Simulation summary

delafossite PdCoO2 [R-3m], (10-10) in-plane biaxial strain of +1.6%, no out-of-plane cell relaxation
functional: DFT (PBEsol)
density of states within about 0.2 eV of the Fermi energy: 0.200 states/eV per atom
average electron speed at the Fermi level: 4.391 10⁵ m/s
strain energy per atom: 9.304 meV atom⁻¹
direction-averaged in-plane stress σ_ip (positive for tension): 8.894 GPa

TaSc2Ru3 [P4/mmm]
functional: WC
density of states within about 0.2 eV of the Fermi energy: 0.305 states/eV per atom